theta-Al2O3 (No. 12), vacant O site neighboring a vacant O site (Va_O–Va_O), charge +1, spin 1/2, on the O site with 3 Al at a mean 1.83 Å and the O site with 3 Al at a mean 1.79 Å, about C1 symmetry, nucleus: Al with 2 O at 1.78 to 1.81 Å, with the most spin by DFT-HSE06 (remark: this charge is never the stable one; the isotropic part lacks core polarization) → isotropic ²⁷Al hyperfine coupling a -9.55 MHz, axial ²⁷Al hyperfine coupling b (A∥ = a + 2b) 27.3 MHz
wurtzite AlN (No. 186), Sc incorporated on the Al sublattice neighboring Ti incorporated on the Al sublattice (Sc_Al–Ti_Al), charge -1, spin 1, about Cs symmetry, nucleus: Al with 4 N at 1.81 to 1.91 Å, 3.18 Å from the atom with the most spin, mean of 2 alike by DD-PBE0 on HSE06 geometries (remark: the isotropic part lacks core polarization) → isotropic ²⁷Al hyperfine coupling a 8.57 MHz, axial ²⁷Al hyperfine coupling b (A∥ = a + 2b) 0.69 MHz